compound & space group & system & method & remark & result \\
\hline
Ga replacing Si near the interface of SiO$_2$ on the polar Al$_{0.25}$Ga$_{0.75}$N surfaces & - & 2.3 Å into the amorphous SiO2 from interface 1, the metal face, (0001), of Al0.25Ga0.75N against SiO2, at a site bonded to 4 O, Fermi level at the VBM of Al0.25Ga0.75N, against α-Ga and Si & r2SCAN & one site in one model; includes a wider rearrangement of the stack; not checked against measurements & formation energy (charge 0) 5.41 eV \\
pristine (110) facet of Mo & - & ordered monolayer of the thiol C11H25NS (R-SH → RS* + ½ H2, R = 11-aminoundecyl), surface density 4.77 molecules per nm², 1 in each cell & BEEF-vdW on rev-vdW-DF2 geometries & not checked against measurements & reaction energy per molecule (from the uncoated surface and the gas, negative if favourable) -2.89 eV; work function of the uncoated surface 4.79 eV \\
zinc-blende ZnS(110) with one H$_2$S per top Zn, two thirds intact and one third split into SH and H & - & etch step *Zn + *SH + HCl(g) + H2O(g) → *Zn-Cl + H2O(g) + H2S(g) (HCl turning SH into H2S, with H2O as the proton's relay), 1.22 nm^2 surface supercell & ωB97M-V//r2SCAN+rVV10 & not checked against measurements; the reference surface relaxed to a lower form & co-adsorption energy of both molecules before reaction (negative if bound) -0.66 eV; reaction energy (from the separated reactants to the separated products) -0.42 eV; reaction energy (from the separated reactants to the separated products, at the best site found) -0.43 eV; reaction energy (from the separated reactants to the adsorbed products, before desorption) -0.29 eV \\
tetragonal niobium trialuminide & I4/mmm & vacancy-mediated migration of Pt, replacing aluminum, with an aluminum-site vacancy as its partner & r2SCAN & - & magnetic moment of Pt (at the transition state) 0.14 μB; relaxation volume (at the transition state) 1.8 Å³; shortest Pt-Al distance (at the transition state) 2.42 Å; shortest Pt-Nb distance (at the transition state) 2.67 Å \\